Simulation summary

formula  symmetry  theory  result
SrRh2SnBi  P4/nmm  r²SCAN  absorptive part of the interband relative permittivity at 0.5 eV 65; absorptive part of the interband relative permittivity at 0.75 eV 41; absorptive part of the interband relative permittivity at 1 eV 34; absorptive part of the interband relative permittivity at 1.25 eV 22; absorptive part of the interband relative permittivity at 1.5 eV 14; absorptive part of the interband relative permittivity at 2 eV 12
LiAu3Sn4  P63mc  r²SCAN  EFG tensor eigenvalue Vzz for Li -0.02 ×10²¹ V/m²
Ca2Cu4GeP3  P-4m2  r²SCAN  real part of the relative permittivity at 633 nm 3.3; imaginary part of the dielectric function at 633 nm 6.0
Sr2LaBiO6  C2/m  r²SCAN shifted to the HSE06 gap  refractive index along the b axis at 589 nm 2.03; 589 nm refractive index along an indicatrix axis inclined at 3° to a 2.04; refractive index at 589 nm approximately along c* 2.06
strontium yttrium tantalate  Fm-3m  r²SCAN shifted to the HSE06 gap  E_onset (direct absorption, α = 10/μm) 5.70 eV; direct absorption coefficient at 589 nm 0.00 per μm; ideal solar cell efficiency for a 0.5 μm thick absorber with direct absorption only 0.0 %
SrAgP  P-6m2  r²SCAN  E_form -0.84 eV/atom
Sr2CoTaO6  Fm-3m  r²SCAN+U  average electron effective mass 0.70 m_0
Y5Si2B8  P4/mbm  r²SCAN  density of states at the Fermi energy 0.29 per eV per atom